Relaxed structures from a DFT study of the reaction Si2Cl6* → SiCl2SiCl3* + Cl* on Co/Si-terminated CoSi(100) precovered with 3.4 CO per nm²

They can include metastable forms and reference structures, such as a clean host or a free molecule. Learned potentials proposed many of the starting structures, and made any amorphous part.

A slab (C4Co48O4Si48), relaxed in rev-vdW-DF2 with the first 48 atoms held:
104
Lattice="12.4992 0 0 -3.1248 9.3744 0 0 0 25" pbc="T T F"
Co 0 2.219 6
Co 6.25 2.219 6
Co 3.125 5.344 6
Co 9.374 5.344 6
Co 0 8.469 6
Co 6.25 8.469 6
Si 0.983 0 6.055
Si 7.232 0 6.055
Si 4.107 3.125 6.055
Si 10.357 3.125 6.055
Si 0.983 6.25 6.055
Si 7.232 6.25 6.055
Si 4.687 0.58 6.874
Si 10.937 0.58 6.874
Co 2.468 1.562 6.929
Co 8.718 1.562 6.929
Si 1.562 3.704 6.874
Si 7.812 3.704 6.874
Co -0.657 4.687 6.929
Co 5.593 4.687 6.929
Si -1.562 6.829 6.874
Si 4.687 6.829 6.874
Co 2.468 7.812 6.929
Co 8.718 7.812 6.929
Co 4.687 2.468 8.21
Co 10.937 2.468 8.21
Co 1.562 5.593 8.21
Co 7.812 5.593 8.21
Co -1.562 8.718 8.21
Co 4.687 8.718 8.21
Si 0.58 1.562 8.264
Si 6.829 1.562 8.264
Si 3.704 4.687 8.264
Si 9.954 4.687 8.264
Si 0.58 7.812 8.264
Si 6.829 7.812 8.264
Co 5.344 0 9.139
Co 11.594 0 9.139
Si 3.125 0.983 9.084
Si 9.374 0.983 9.084
Co 2.219 3.125 9.139
Co 8.469 3.125 9.139
Si 0 4.107 9.084
Si 6.25 4.107 9.084
Co -0.906 6.25 9.139
Co 5.344 6.25 9.139
Si 3.125 7.232 9.084
Si 9.374 7.232 9.084
Co 0.015 2.211 10.42
Co 6.257 2.226 10.424
Co 3.133 5.349 10.427
Co 9.392 5.353 10.425
Co 0.01 8.457 10.419
Co 6.264 8.473 10.419
Si 7.235 0.009 10.488
Si 4.108 3.127 10.497
Si 10.361 3.131 10.484
Si 0.984 6.247 10.504
Si 7.24 6.261 10.491
Si -2.141 9.37 10.495
Si 4.694 0.569 11.303
Si 10.953 0.567 11.293
Co 2.484 1.533 11.299
Co 8.704 1.571 11.338
Si 1.566 3.687 11.305
Si 7.828 3.696 11.294
Co -0.635 4.652 11.309
Co 5.581 4.694 11.348
Si -1.547 6.811 11.304
Si 4.705 6.82 11.293
Co 2.465 7.818 11.346
Co 8.72 7.814 11.359
Co 10.967 2.447 12.582
Co 4.731 2.451 12.621
Co 1.613 5.597 12.633
Co 7.848 5.568 12.591
Co -1.51 8.724 12.615
Co 4.737 8.695 12.595
Si 0.591 1.529 12.863
Si 6.85 1.493 12.863
Si 3.73 4.628 12.878
Si 9.981 4.633 12.864
Si 6.855 7.741 12.865
Si 0.6 7.774 12.879
Si 3.185 0.933 13.441
Si 9.448 0.891 13.422
Co 2.195 3.05 13.417
Si 6.331 4.01 13.431
Co -0.926 6.176 13.408
Si 3.215 7.142 13.433
Si 0.082 4.041 13.468
Si 9.476 7.143 13.47
Co 8.49 2.997 13.56
Co 5.374 6.12 13.569
Co 2.255 9.238 13.565
Co 8.474 9.263 13.552
C 11.711 0.012 15.301
C 8.623 3.147 15.304
C 5.453 6.251 15.316
C 2.311 9.37 15.313
O 11.78 0.109 16.449
O 8.717 3.26 16.449
O 5.486 0.105 16.462
O 5.516 6.361 16.464
